DFT results

| Compound | System | Method | Remark | Maximum C–O bond distance in the adsorbate [Å] |
|---|---|---|---|---|
| MoO2(acac)2 adsorbed on Mo(321) precovered with 5.4 CH3 per nm² | 1.67 nm² cell, acac: acetylacetonate | rev-vdW-DF2 | the layer rearranges into a higher form than its reference, and a lower one may exist; the search may have missed a lower arrangement of the layer | 1.39 |